Calculated properties

With PBEsol on r2SCAN geometries, we obtain for dissolved Hf in TiSi in Pnma (rich limits set by the pure elements or spontaneous vacancies, ignoring other compounds) (remark: the same calculation in r2SCAN missed its lab check) an equilibrium activation energy of diffusion by Ti vacancies, from its most stable site (Ti-rich) of 6.94 eV and an equilibrium activation energy of diffusion by Ti vacancies, from its most stable site (Si-rich) of 5.23 eV.

Calculations on dissolved La in Ti5Si3 in P63/mcm (rich limits set by the pure elements or spontaneous vacancies, ignoring other compounds) with PBEsol on r2SCAN geometries (remark: the same calculation in r2SCAN missed its lab check; this route is in doubt) yield an equilibrium activation energy of diffusion by Ti vacancies, from its most stable site (Ti-rich) of 5.44 eV and an equilibrium activation energy of diffusion by Ti vacancies, from its most stable site (Si-rich) of 4.10 eV.

Calculations on Re impurity in Ti<sub>2</sub>N in P4<sub>2</sub>/mnm (element-rich limits at μ<sub>i</sub> = μ<sub>i</sub>(pure element) or where a vacancy formation energy reaches zero, other compounds neglected) with RPBE on r2SCAN geometries (remark: the same calculation in r2SCAN missed its lab check) yield an equilibrium activation energy of diffusion by Ti vacancies, from its most stable site (Ti-rich) of 6.54 eV and an equilibrium activation energy of diffusion by Ti vacancies, from its most stable site (N-rich) of 4.77 eV.